At the optB88-vdW//rev-vdW-DF2 level, the reaction CH2C(C)C(C)CO* → CH2C(C)CC* + CO* on Ru(0001) (remark: the same calculation in rev-vdW-DF2 missed its lab check) shows a reaction barrier measured from the adsorbed reactant of 0.61 eV. At the optB88-vdW//rev-vdW-DF2 level, the reaction CH3CH2CH2* → CH3CH2CH* + H* on Mo(110) (remark: the same calculation in rev-vdW-DF2 missed its lab check) shows a reaction barrier measured from the adsorbed reactant of 0.61 eV.